| crystal | symmetry | theory | remark | result |
|---|---|---|---|---|
| yttrium cobalt iridium silicide Y2CoIr4Si3 | P-4m2 | r²SCAN | metallic, and in good metals electrons carry most of the heat | B/G 2.67; P-wave velocity V_P 5.11 km/s; sound velocity v_T (shear mode) 2.56 km/s; average sound velocity 2.87 km/s; θ_D 335 K; minimal lattice thermal conductivity (k_min) 0.88 W m-1 K-1 |
| Ca2YAl intermetallic | P4mm | r²SCAN | - | CIELAB lightness L* 81; redness (a*) 3; b* 10; C* (CIELAB color) 10 |
| TaFe4Al3 intermetallic | P4/mmm | r²SCAN | - | Ta 5d orbital occupancy per atom 4.0; centroid of the occupied Ta 5d PDOS (E_F = 0) -2.92 eV; Fe 3d orbital occupancy per atom 6.9; centroid of the occupied Fe 3d PDOS (E_F = 0) -2.18 eV; Al 3p orbital occupancy per atom 2.4; centroid of the occupied Al 3p PDOS (E_F = 0) -3.97 eV |
| Ta4NiSi | I422 | r²SCAN | - | mean atomic volume 16 A^3/atom |